With r²SCAN, we obtain for a tantalum atom occupying a zirconium lattice site ($\mathrm{Ta_{Zr}}$) in orthorhombic ordered Hf$_{0.5}$Zr$_{0.5}$O$_{2}$ (space group #65) a QTAIM charge of the Ta atom with the defect in the +1 charge state of 3.07 e and a QTAIM charge of the Ta atom with the defect in the 0 charge state of 2.68 e.
With r2SCAN+rVV10, we obtain for a tantalum atom occupying an aluminum lattice site ($\mathrm{Ta_{Al}}$) in cubic ordered In$_{0.75}$Al$_{0.25}$As (space group #215) (an ordered alloy) a QTAIM charge of the Ta atom with the defect in the +2 charge state of 1.59 e, a QTAIM charge of the Ta atom with the defect in the +1 charge state of 1.47 e and a QTAIM charge of the Ta atom with the defect in the 0 charge state of 1.30 e.
Calculations on an interstitial tantalum atom ($\mathrm{Ta_{i}}$) in tetragonal lead titanium oxide (space group #99) with r²SCAN (remark: the guest may have taken a host atom's site; this charge state isn't settled) yield a QTAIM charge of the Ta atom with the defect in the +5 charge state of 2.99 e, a QTAIM charge of the Ta atom with the defect in the +4 charge state of 2.97 e and a QTAIM charge of the Ta atom with the defect in the +2 charge state of 2.90 e.
Calculations on an interstitial tantalum atom ($\mathrm{Ta_{i}}$) in monoclinic hafnium dioxide with r²SCAN yield a QTAIM charge of the Ta atom with the defect in the +5 charge state of 2.85 e, a QTAIM charge of the Ta atom with the defect in the +4 charge state of 2.54 e, a QTAIM charge of the Ta atom with the defect in the +2 charge state of 1.87 e, a QTAIM charge of the Ta atom with the defect in the +1 charge state of 1.57 e, a QTAIM charge of the Ta atom with the defect in the 0 charge state of 1.26 e and a QTAIM charge of the Ta atom with the defect in the -1 charge state of 1.10 e.
With r²SCAN, we obtain for interstitial Ta in wurtzite AlN (space group P63mc) (remark: the guest may have taken a host atom's site) a QTAIM charge of the Ta atom with the defect in the +4 charge state of 2.12 e.
With r²SCAN, we obtain for Ta on Ce's site in ceria (CeO2) (space group Fm-3m) a QTAIM charge of the Ta atom with the defect in the +1 charge state of 2.98 e.
Calculations on an interstitial tantalum atom ($\mathrm{Ta_{i}}$) in rhombohedral aluminum trifluoride with r²SCAN yield a QTAIM charge of the Ta atom with the defect in the +5 charge state of 3.34 e, a QTAIM charge of the Ta atom with the defect in the +4 charge state of 2.84 e, a QTAIM charge of the Ta atom with the defect in the +2 charge state of 1.65 e, a QTAIM charge of the Ta atom with the defect in the +1 charge state of 1.08 e, a QTAIM charge of the Ta atom with the defect in the 0 charge state of 0.51 e and a QTAIM charge of the Ta atom with the defect in the -1 charge state of -0.06 e.
With r2SCAN+rVV10, we obtain for an interstitial tantalum atom ($\mathrm{Ta_{i}}$) in 1T-hafnium disulphide (remark: this charge state isn't settled) a QTAIM charge of the Ta atom with the defect in the +3 charge state of 1.89 e.
Calculations on an interstitial tantalum atom ($\mathrm{Ta_{i}}$) in cubic dysprosium(III) oxide (space group #206) with r²SCAN yield a QTAIM charge of the Ta atom with the defect in the +5 charge state of 2.90 e, a QTAIM charge of the Ta atom with the defect in the +4 charge state of 2.56 e, a QTAIM charge of the Ta atom with the defect in the +3 charge state of 2.08 e, a QTAIM charge of the Ta atom with the defect in the +2 charge state of 1.57 e, a QTAIM charge of the Ta atom with the defect in the +1 charge state of 1.25 e and a QTAIM charge of the Ta atom with the defect in the 0 charge state of 0.97 e.
Calculations on a tantalum atom occupying a carbon lattice site ($\mathrm{Ta_{C}}$) in 4H-silicon carbide (on the 2a site with 4 Si neighbours at a mean 1.89 Å) with r²SCAN (remark: this charge state isn't settled) yield a QTAIM charge of the Ta atom with the defect in the +3 charge state of 1.16 e.
With r²SCAN, we obtain for a tantalum atom occupying an aluminum lattice site ($\mathrm{Ta_{Al}}$) in CuAu-ordered Ga$_{0.5}$Al$_{0.5}$As (an ordered alloy) a QTAIM charge of the Ta atom with the defect in the +2 charge state of 1.59 e, a QTAIM charge of the Ta atom with the defect in the +1 charge state of 1.46 e and a QTAIM charge of the Ta atom with the defect in the 0 charge state of 1.30 e.
Calculations on an interstitial tantalum atom ($\mathrm{Ta_{i}}$) in monoclinic tungstic oxide (space group #14) with r²SCAN yield a QTAIM charge of the Ta atom with the defect in the +5 charge state of 3.04 e.
Calculations on a tantalum atom occupying a gallium lattice site ($\mathrm{Ta_{Ga}}$) in corundum-type gallia with r²SCAN yield a QTAIM charge of the Ta atom with the defect in the +2 charge state of 3.04 e.
With r²SCAN, we obtain for a tantalum atom occupying a gallium lattice site ($\mathrm{Ta_{Ga}}$) in wurtzite gallium(III) nitride a QTAIM charge of the Ta atom with the defect in the +2 charge state of 2.54 e.
Calculations on a tantalum atom occupying a strontium lattice site ($\mathrm{Ta_{Sr}}$) in cubic strontium titanium oxide (space group #221) with r²SCAN yield a QTAIM charge of the Ta atom with the defect in the +3 charge state of 3.00 e.
With r²SCAN, we obtain for an interstitial tantalum atom ($\mathrm{Ta_{i}}$) in hawleyite (cadmium(II) sulfide) a QTAIM charge of the Ta atom with the defect in the +5 charge state of 2.10 e, a QTAIM charge of the Ta atom with the defect in the +4 charge state of 1.85 e, a QTAIM charge of the Ta atom with the defect in the +2 charge state of 1.48 e and a QTAIM charge of the Ta atom with the defect in the +1 charge state of 1.25 e.